* gaseous ScF2⁻, singlet, anion of: scandium difluoride: PBE0-D3(BJ)//ωB97X-D3(BJ) singlet–triplet electronic energy gap (E_T − E_S) 0.35 eV